DFT results

- clean GaN(10-10) surface, recoil ejection of Ga from the surface, gallium at a depth of 0.82 Å from the slab's highest atom, attached through 4 Ga–N bonds, recoiling perpendicularly outward, 0 K, 0.99 nm² cell: r²SCAN molecular dynamics (remark: not checked against measurements) est. post-escape outward K.E. of Ga (recoil energy 14.15 eV) 0.29 eV, est. post-escape outward K.E. of Ga (recoil energy 15.17 eV) 1.82 eV